Calculated properties

Formula, Space group, System, Functional, Result
cesium nickel arsenide (Cs₂NiAs₂), "Cmcm, orthorhombic", -, r2SCAN meta-GGA, computed band gap Eg 0.62 eV
copper cadmium gallium telluride (CuCd₂GaTe₄), "I4̄2m, tetragonal", "neutral V_Te center, Te-rich", r2SCAN meta-GGA, formation enthalpy 2.58 eV